Formula & Space group & Theory & Result \\
\hline
cubic WMo & Fd-3m, no. 227 & r2SCAN, with independent particles & extinction coefficient k of the film at 193 nm 3.34; refractive index n of the film at 193 nm 1.19; thickness giving an optical density (OD) of 3 at a wavelength of 193 nm 32 nm \\
pyrite-type MgTe2 & - & r2SCAN+rVV10 with the gap of HSE06, with independent particles & extinction coefficient k of the film at 193 nm 2.48; refractive index n of the film at 193 nm 2.39 \\
trigonal Bi4InTe7 & P-3m1, no. 164 & r2SCAN+rVV10, with independent particles & extinction coefficient k of the film at 193 nm 1.15; refractive index n of the film at 193 nm 1.32 \\
rhombohedral Zr2Te3 & R-3, no. 148 & r2SCAN, with independent particles & extinction coefficient k of the film at 193 nm 1.91; refractive index n of the film at 193 nm 1.75; thickness giving an optical density (OD) of 3 at a wavelength of 193 nm 56 nm \\
Gd2HfO5 & Cmcm & r2SCAN with the gap of HSE06, with independent particles & extinction coefficient k of the film at 193 nm 0.18; refractive index n of the film at 193 nm 2.56 \\
PbHfS3 & Pnma & r2SCAN with the gap of HSE06, with independent particles & extinction coefficient k of the film at 193 nm 2.05; refractive index n of the film at 193 nm 2.00 \\
Mn2Pd4InSb & R-3m & r2SCAN, with independent particles & extinction coefficient k of the film at 193 nm 1.65; refractive index n of the film at 193 nm 1.71; thickness giving an optical density (OD) of 3 at a wavelength of 193 nm 65 nm \\
Ba2GdReO6 & Fm-3m & r2SCAN, with independent particles & extinction coefficient k of the film at 193 nm 0.39; refractive index n of the film at 193 nm 2.45; thickness giving an optical density (OD) of 3 at a wavelength of 193 nm 267 nm \\
cubic Ca3Rh4Ga4 & I-43m, no. 217 & r2SCAN, with independent particles & extinction coefficient k of the film at 193 nm 1.56; refractive index n of the film at 193 nm 1.26 \\
O1-NiO2 & P-3m1, no. 164 & r2SCAN+U+rVV10 with the gap of HSE06, with independent particles & extinction coefficient k of the film at 193 nm 1.35; refractive index n of the film at 193 nm 1.24 \\
Sc2CuSi2 & C2/m & r2SCAN, with independent particles & extinction coefficient k of the film at 193 nm 2.33; refractive index n of the film at 193 nm 1.69 \\
tetragonal LiTbSb2 & P4/nmm, no. 129 & r2SCAN, with independent particles & extinction coefficient k of the film at 193 nm 2.28; refractive index n of the film at 193 nm 1.28; thickness giving an optical density (OD) of 3 at a wavelength of 193 nm 48 nm \\
rhombohedral Ti2In2N & R-3m, no. 166 & r2SCAN, with independent particles & extinction coefficient k of the film at 193 nm 2.04; refractive index n of the film at 193 nm 1.19; thickness giving an optical density (OD) of 3 at a wavelength of 193 nm 54 nm \\
AsTeSe3 & P21/m & r2SCAN+rVV10, with independent particles & extinction coefficient k of the film at 193 nm 1.22; refractive index n of the film at 193 nm 1.06 \\
monoclinic Hg2InBi5 & Cm, no. 8 & r2SCAN+rVV10, with independent particles & extinction coefficient k of the film at 193 nm 1.87; refractive index n of the film at 193 nm 0.60; thickness giving an optical density (OD) of 3 at a wavelength of 193 nm 62 nm \\
orthorhombic La4PdCu3 & Pmm2, no. 25 & r2SCAN, with independent particles & extinction coefficient k of the film at 193 nm 1.58; refractive index n of the film at 193 nm 1.07 \\
tetragonal Sc4CoPd3 & P4/mmm, no. 123 & r2SCAN, with independent particles & extinction coefficient k of the film at 193 nm 2.30; refractive index n of the film at 193 nm 1.32; thickness giving an optical density (OD) of 3 at a wavelength of 193 nm 48 nm \\
CaAlGeH & P4/nmm & r2SCAN with the gap of HSE06, with independent particles & extinction coefficient k of the film at 193 nm 2.11; refractive index n of the film at 193 nm 0.85 \\
monoclinic TiW3P4 & Pm, no. 6 & r2SCAN, with independent particles & extinction coefficient k of the film at 193 nm 2.38; refractive index n of the film at 193 nm 2.46; thickness giving an optical density (OD) of 3 at a wavelength of 193 nm 43 nm \\
monoclinic Ca2Pd2Ga & C2/c, no. 15 & r2SCAN, with independent particles & extinction coefficient k of the film at 193 nm 1.42; refractive index n of the film at 193 nm 0.98 \\
orthorhombic MgSc2O4 & Cmce, no. 64 & r2SCAN with the gap of HSE06, with independent particles & extinction coefficient k of the film at 193 nm 0.20; refractive index n of the film at 193 nm 2.69 \\
rhombohedral Sc3Rh4Hg & R-3m, no. 166 & r2SCAN, with independent particles & extinction coefficient k of the film at 193 nm 2.23; refractive index n of the film at 193 nm 1.04; thickness giving an optical density (OD) of 3 at a wavelength of 193 nm 50 nm \\
orthorhombic YMg4Cu & Cmmm, no. 65 & r2SCAN, with independent particles & extinction coefficient k of the film at 193 nm 1.52; refractive index n of the film at 193 nm 0.51 \\
tetragonal SnP & - & r2SCAN, with independent particles & extinction coefficient k of the film at 193 nm 2.40; refractive index n of the film at 193 nm 1.07 \\
monoclinic La2AuP2O & C2/m, no. 12 & r2SCAN+rVV10, with independent particles & extinction coefficient k of the film at 193 nm 1.72; refractive index n of the film at 193 nm 1.80 \\
tetragonal Ba3Ta2O7 & I4/mmm, no. 139 & r2SCAN, with independent particles & extinction coefficient k of the film at 193 nm 0.96; refractive index n of the film at 193 nm 2.33 \\
cubic Ti3CBi & Pm-3m, no. 221 & r2SCAN, with independent particles & extinction coefficient k of the film at 193 nm 2.29; refractive index n of the film at 193 nm 1.30; thickness giving an optical density (OD) of 3 at a wavelength of 193 nm 48 nm \\
tetragonal MnCoSi4 & I4/m, no. 87 & r2SCAN, with independent particles & extinction coefficient k of the film at 193 nm 3.08; refractive index n of the film at 193 nm 1.69; thickness giving an optical density (OD) of 3 at a wavelength of 193 nm 34 nm \\
monoclinic Cu2ScO4 & C2/c, no. 15 & r2SCAN+U with the gap of HSE06, with independent particles & extinction coefficient k of the film at 193 nm 0.64; refractive index n of the film at 193 nm 1.94 \\
rhombohedral Bi4TeSe2 & R-3m, no. 166 & r2SCAN+D4, with independent particles & extinction coefficient k of the film at 193 nm 1.36; refractive index n of the film at 193 nm 0.96 \\
B2 RuAl & Pm-3m, no. 221 & r2SCAN, with independent particles & extinction coefficient k of the film at 193 nm 0.81; refractive index n of the film at 193 nm 2.30; thickness giving an optical density (OD) of 3 at a wavelength of 193 nm 129 nm \\
SrCrO(BO3) & Pnma & r2SCAN+U with the gap of HSE06, with independent particles & extinction coefficient k of the film at 193 nm 0.27; refractive index n of the film at 193 nm 2.35 \\